PbMnO3 (R-3m) / r2SCAN+U / calculated energy band gap: 1.71 eV
Ge1 Hf1 Ni1 (Pnma) / r2SCAN meta-GGA / heat of formation: -0.78 eV per atom
Li3Fe2O5 (C2/m) / r2SCAN meta-GGA / density: 4.07 g/cm³ / formation energy ΔEcp relative to the most competing phases: 33 meV/atom / cohesive energy: 4.70 eV per atom
Eu2PO3N (P-3m1) / r2SCAN+rVV10 / calculated energy band gap: 0.00 eV